Cu₃Ni₃Sn₂ (Fmmm), biaxially strained by -1.5% in the (100) plane
functional: HISS+SOC
volume: 13 Å³ per atom